r²SCAN+U run on Mn2Tc3O8 [C2/m] finished: formation energy = -1.84 eV/atom
r2SCAN run on Cs2ThI3Cl3 [No. 4] finished: formation energy = -2.06 eV/atom
r2SCAN run on barium zincate [No. 62] finished: formation energy = -2.21 eV/atom
r2SCAN run on rubidium lead fluoride [No. 173] finished: formation energy = -2.57 eV/atom
PBE run on NdNi2Si2 [I4/mmm] finished: formation energy = -0.81 eV/atom
r2SCAN run on Y5CdAs4 [No. 87] finished: formation energy = -1.40 eV/atom
PBE run on Zr2Mn2TlAl [Cmcm] finished: formation energy = -0.10 eV/atom
PBE run on zinc telluride [No. 215] finished: formation energy = -0.37 eV/atom; vs observed: ZnTe (F-43m): formation enthalpy -28.1 kcal/mol, or -0.609 eV/atom (298 K)
r2SCAN run on SrMgTiO4 [No. 13] finished: formation energy = -3.16 eV/atom
r2SCAN run on AgCuF6 [No. 149] finished: formation energy = -1.40 eV/atom
r²SCAN+rVV10 run on Tl2AgBS3 [No. 146] finished: formation energy = -0.37 eV/atom
r2SCAN run on Li2H4S3 [C2] finished: formation energy = -0.60 eV/atom
HSE06 run on LiCaBi [No. 189] finished: formation energy = -0.93 eV/atom
r²SCAN+U run on Cs2CrO3 [C2/m] finished: formation energy = -1.99 eV/atom
PBE run on BeMnSiO4 [No. 7] finished: formation energy = -2.34 eV/atom
r2SCAN run on Cs18Cu5O6Te6 [No. 1] finished: formation energy = -1.13 eV/atom
PBE run on Li15Zn2Si3 [R-3m] finished: formation energy = -0.20 eV/atom
PBE run on KAgSe [No. 129] finished: formation energy = -0.67 eV/atom
PBE run on Ti3Zn2B5 [No. 166] finished: formation energy = -0.81 eV/atom
r2SCAN run on Ba3NiRu2O9 [P63/mmc] finished: formation energy = -2.08 eV/atom
HSE06 run on Li7N2F [R3m] finished: formation energy = -0.81 eV/atom
PBE run on Cs2BaI4 [No. 74], spin-unpolarized finished: formation energy = -1.66 eV/atom
r2SCAN run on Ce12Ni2Sn3 [No. 139] finished: formation energy = -0.36 eV/atom
PBE run on Zr2BBr2 [No. 164] finished: formation energy = -1.19 eV/atom